Computed values

Crystal  Space group  Case  Theory  Remark  Result  lab value
RaCoO6At  P312  neutral O vacancy, 27-atom cell  DFT (PBEsol)  doubtful: the cell isn't fully relaxed  calculated width of the largest electronic gap close to EF 0.654 eV; calculated highest occupied to lowest unoccupied eigenvalue gap 0.302 eV  -
Fe2Al3Si  Fd-3m  -  SCAN  -  average DOS within approximately ±0.4 eV of the Fermi level 0.532 states/eV per atom  -
LuLa3BeS7  No. 173  -  DFT (r2SCAN)  -  a-axis lattice constant 10.26 Å; cell length c 6.224 Å  -
Ge4Bi3InTe10  No. 6  Ge_Te^{0} (site 10 of 10), 36-atom supercell, referenced to the pure elements  r2SCAN+rVV10  -  ΔEf 1.40 eV  -
GaHf4AsN2 (11-20) surface  No. 187  4.9 Å thick film  r2SCAN+SOC  -  work function 3.64 eV  -
BiAlBa2O6  No. 225  -  SevenNet-l3i5 (machine-learned potential)  -  polycrystalline longitudinal sound velocity 5.739 km s⁻¹; polycrystalline shear wave velocity 3.405 km s⁻¹; Debye characteristic temperature from elastic data 465.3 K  -
Hf4NO (110) surface  No. 14  9.3 Å thick film  hybrid DFT (HSE06)  -  calculated bandgap 0.00 eV  -
Ti2In2N  R-3m  -  PET-OMAD-S (machine-learned potential)  without LO-TO splitting  highest Γ-point phonon frequency 586 1/cm  -
Zn3Cd3S4Se2  No. 115  P_Se, 1 in every 4 substituted  DFT (PBEsol)  doubtful  total spin moment per cell 0.093 μ_B; max. atomic spin moment ms 0.019 μ_B  -
ilmenite-type MnNaCl3  -  -  DFT (LDA)  -  ΔEf -1.41 eV/atom  formation enthalpy -214.5 kcal/mol (298 K, solution calorimetry)
SrS3 (100) surface  No. 41  10.1 Å thick film  rSCAN  -  IP 4.69 eV  -
Zn3Ni2Zr  No. 191  -  hybrid DFT (HSE06)  -  average DOS within approximately ±0.4 eV of the Fermi level 0.449 states/eV per atom  -